Calculated properties

| Formula | Case | Theory | Remark | Distance between Ni and its nearest neighbor F in the -4 charge state [angstrom] | Displacement of Ni from the lattice site in charge state -4 [angstrom] |
|---|---|---|---|---|---|
| cubic calcium fluoride | nickel on the calcium site | DD-RSH-CAM | this charge state isn't settled | 2.83 | 1.05 |